Calculated properties

NiAgCu4Al2 in R3m, +0.8% uniaxial strain along [11-20] by PET-OMat-S (machine-learned potential) -> strain energy per atom 0.142 meV per atom, σ$_{uniaxial}$ (tensile > 0) 0.466 GPa
CdMnTi$_{2}$O$_{6}$ in R3, shear strain of +2.4% between the [11$\bar{2}$0] and [0001] directions by SevenNet-0 (machine-learned potential) -> strain energy per atom 0.703 meV per atom, shear stress σ$_{s}$ 0.808 GPa
W$_{2}$SSe$_{3}$ in P$\bar{6}$m2, -1% [11$\bar{2}$0] uniaxial strain by PBE+D3(BJ) -> strain energy per atom 1.215 meV per atom, σ$_{uniaxial}$ (tensile > 0) -2.055 GPa
Ge$_{7}$C in P3m1, shear strain of +4.5% between the [0001] and [1$\bar{1}$00] directions by DFT (PBEsol) -> strain energy per atom 5.514 meV per atom, shear stress σ$_{s}$ 1.927 GPa
Hf$_{2}$ZrSe$_{4}$Te$_{2}$ in C2/m, (100)-plane biaxial strain: +3.6%, cell clamped out of plane by PBE+D3(BJ) -> strain energy per atom 16.19 meV per atom, average in-plane normal stress (+ tensile, − compressive) 2.648 GPa
In$_{2}$SeS in P$\bar{6}$m2, -0.75% biaxial strain parallel to (0001) by PBEsol+D3(BJ) (remark: doubtful: it includes the strain energy of another functional's geometry) -> strain energy per atom -3.501 meV per atom
molybdenum mononitride in P6$_{3}$/mmc, -1.6% biaxial strain parallel to (10$\bar{1}$0) by PET-OMat-S (machine-learned potential) -> strain energy per atom 11.48 meV per atom, average in-plane normal stress (+ tensile, − compressive) -11.67 GPa
Be$_{2}$Zn$_{2}$STe$_{3}$ in Cm, +2% biaxial strain parallel to (001) by AM05 -> strain energy per atom 5.470 meV per atom, average in-plane normal stress (+ tensile, − compressive) 1.875 GPa
beta′-TaRu, (001)-plane biaxial strain: +2%, cell clamped out of plane by MACE-MPA-0 (machine-learned potential) -> strain energy per atom 19.91 meV per atom, average in-plane normal stress (+ tensile, − compressive) 9.304 GPa
brookite titanium dioxide, +1.6% biaxial strain parallel to (010) by PET-MAD-S 1.6 (machine-learned potential) -> strain energy per atom 4.344 meV per atom, average in-plane normal stress (+ tensile, − compressive) 4.032 GPa
Ga$_{5}$Al$_{3}$N$_{8}$ in Cm, -1% [001] uniaxial strain by PET-OMat-S (machine-learned potential) -> strain energy per atom 0.905 meV per atom, σ$_{uniaxial}$ (tensile > 0) -2.573 GPa
RuNiSi$_{2}$ in P2$_{1}$, -2.4% biaxial strain parallel to (001) by PET-OMat-S+D3(BJ) (machine-learned potential) -> strain energy per atom 16.42 meV per atom, average in-plane normal stress (+ tensile, − compressive) -9.680 GPa
Ga$_{8}$As$_{7}$P in P3m1, (0001)-plane biaxial strain: -2.4%, cell clamped out of plane by PET-MAD-S 1.6+D3(BJ) (machine-learned potential) -> strain energy per atom 14.59 meV per atom, average in-plane normal stress (+ tensile, − compressive) -4.699 GPa
Hg$_{2}$STe in P$\bar{4}$m2, +1.5% uniaxial deformation along [001], cell otherwise fixed by r2SCAN+rVV10 -> strain energy per atom 1.141 meV per atom, σ$_{uniaxial}$ (tensile > 0) 0.865 GPa
HfZr$_{3}$O$_{8}$ in P$\bar{4}$2m, +2% biaxial strain parallel to (001) by DFT (PBEsol) -> strain energy per atom 14.76 meV per atom, average in-plane normal stress (+ tensile, − compressive) 10.77 GPa
tantalum pentoxide in Pmmn, +0.75% biaxial strain parallel to (001) by DFT (PBEsol) -> strain energy per atom 2.454 meV per atom, average in-plane normal stress (+ tensile, − compressive) 3.865 GPa
Al5GaP6 in P31m, +1.6% biaxial strain in the (0001) plane by DFT (PBE) -> strain energy per atom 6.018 meV per atom, average in-plane normal stress (+ tensile, − compressive) 2.821 GPa
ZrTi$_{4}$N$_{5}$ in I4/m, -3% [100] uniaxial strain by MACE-MPA-0 (machine-learned potential) -> strain energy per atom 12.40 meV per atom, σ$_{uniaxial}$ (tensile > 0) -13.40 GPa
TiW in Cmmm, +0.8% biaxial strain parallel to (010) by MACE-MPA-0 (machine-learned potential) -> strain energy per atom 1.566 meV per atom, average in-plane normal stress (+ tensile, − compressive) 1.925 GPa
Mg$_{4}$SiGe in P4/mmm, -1.5% [100] uniaxial strain by DFT (PBE) -> strain energy per atom 1.610 meV per atom, σ$_{uniaxial}$ (tensile > 0) -1.535 GPa
silica in Cc, +2% [010] uniaxial strain by non-SCC DFTB (tight binding) -> strain energy per atom 0.648 meV per atom, σ$_{uniaxial}$ (tensile > 0) 0.717 GPa
In$_{6}$PtGe$_{2}$O$_{9}$ in Fm$\bar{3}$m, +0.5% biaxial strain parallel to (001) by SevenNet-l3i5 (machine-learned potential) -> strain energy per atom 0.296 meV per atom, average in-plane normal stress (+ tensile, − compressive) 0.637 GPa
InGaAl2N4 in Pm, -2.4% biaxial strain in the (010) plane by PET-MAD-S 1.6 (machine-learned potential) -> strain energy per atom 15.82 meV per atom, average in-plane normal stress (+ tensile, − compressive) -8.944 GPa
Ga2PAs in Pmc21, +2.4% uniaxial strain along [010] by DFT (PBE) -> strain energy per atom 4.389 meV per atom, σ$_{uniaxial}$ (tensile > 0) 2.776 GPa